According to r²SCAN, O9P3Ru in C2/c, no. 15 has an occupation n_4d per Ru atom of 6.2, a Ru 4d-band center vs. VBM (occupied states) of -2.22 eV, an occupation n_3p per P atom of 0.9, a P 3p-band center vs. VBM (occupied states) of -7.60 eV, an occupation n_2p per O atom of 4.7 and an O 2p-band center vs. VBM (occupied states) of -5.44 eV.
According to r²SCAN, Bi2In8Ir in P-1, no. 2 has a 5d-projected local density of states at the Fermi level per eV per iridium atom of 0.39, a 5s-projected local density of states at the Fermi level per eV per indium atom of 0.087, a 5p-projected local density of states at the Fermi level per eV per indium atom of 0.24, a 6s-projected local density of states at the Fermi level per eV per bismuth atom of 0.047 and a 6p-projected local density of states at the Fermi level per eV per bismuth atom of 0.39.
At the r²SCAN level, CuF6Sn in P-1, no. 2 shows a modulus of elasticity in shear of 22.8 GPa, a Young's modulus of 53.6 GPa, a ν of 0.18, a calculated density of 4.68 g cm⁻³, a bulk modulus B of 22.8 GPa and a universal anisotropy factor AU of 3.0.
According to r2SCAN+U, PbNi3(P2O7)2 in P21/c has an occupation n_6s per Pb atom of 1.9, a Pb 6s-band center vs. VBM (occupied states) of -4.92 eV, an occupation n_6p per Pb atom of 0.8, a Pb 6p-band center vs. VBM (occupied states) of -3.76 eV, an occupation n_3d per Ni atom of 8.2 and a Ni 3d-band center vs. VBM (occupied states) of -2.35 eV.
According to r²SCAN, ordered Mg1.5Zn1.5Ag in Pmmm, no. 47 has a CIELAB lightness of 92, a CIELAB red-green coordinate a* of -1, a CIELAB b* of 0.00 and a colour coordinate C* (CIELAB) of 1.
At the r2SCAN+rVV10 level, K2LaNpS4 in P2/m, no. 10 shows a me* of 0.77 m₀.
At the r2SCAN+rVV10 level, CaCl2I in P-1, no. 2 shows an E_form of -2.02 eV atom⁻¹.
According to r2SCAN+U+rVV10, Br4Cs2I2V in I4/mmm, no. 139 has an average Bader charge of Cs of 0.84 e, an average Bader charge of V of 1.68 e, an average Bader charge of I of -0.51 e and an average Bader charge of Br of -0.59 e.
At the r²SCAN level, TlSe-type InKS2 shows an electron density-of-states effective mass of 0.33 m₀, a CB effective density of states at 300 K of 4.7e+18 cm^-3, an energy separation between the two lowest conduction bands of 1.40 eV, a hole effective mass of 1.2 m₀, a mdh* of 3.7 m₀ and an effective density of states for holes at T = 300 K of 1.8e+20 cm^-3.
According to r²SCAN, Mo3V2W2 in C2/m, no. 12 has a second-order elastic constant C46 of -19.3 GPa.
At the r²SCAN level, Nb4RuS8 in P63/mmc, no. 194 shows a minimum ruthenium–sulfur bond distance d_min of 2.40 Å and a minimum niobium–sulfur bond distance d_min of 2.45 Å.
At the HSE level, Ba3MnO9Sb2 in C2/c, no. 15 shows a calculated bandgap energy of 3.06 eV.
According to r2SCAN+rVV10, H7NO8P2Zn in P21/c, no. 14 has a modulus of the zinc nuclear quadrupole coupling e²Qq/h of 9.86 MHz and a max. NQR freq. (Zn) of 2.80 MHz.
According to r²SCAN, B4CrMg in P6/mmm, no. 191 has a resistivity × MFP, worst axis of 125 ×10⁻¹⁶ Ω m².
According to r²SCAN, CuIn5La in P4/mmm, no. 123 has an occupation n_5d per La atom of 2.5, a normalized first moment of the occupied La 5d projected density of states about EF of -2.47 eV, an occupation n_4f per La atom of 0.2, a normalized first moment of the occupied La 4f projected density of states about EF of -1.13 eV, an occupation n_3d per Cu atom of 9.7 and a normalized first moment of the occupied Cu 3d projected density of states about EF of -3.46 eV.
At the r²SCAN level, Au2F8Sr in I-4, no. 82 shows an average Bader charge of Sr of 1.78 e, an average Bader charge of Au of 1.56 e and an average Bader charge of F of -0.61 e.